formula & case & theory & remark & log10 of the rate per bond in s⁻¹ (in equilibrium with the gas at 1 bar, 25 °C) \\
\hline
amorphous Hf2Si2O5N2 & reaction Hf-O + NH3 → Hf-NH2 + H-O of one molecule with one Hf-O bond, at one 2.24 Å bond picked for a low transition state, with the attacked Hf bonded to 6 O, and the leaving O to 1 Si and 2 Hf at angles of 98° and 142° to the bond & transition-state theory on r2SCAN+rVV10 & not checked against measurements; a learned potential made the glass; other bonds change too; may be several orders of magnitude too high; the search is unsure in glasses with a metal; includes a lasting rearrangement of the glass; no tunnelling or back reaction & 9.6 \\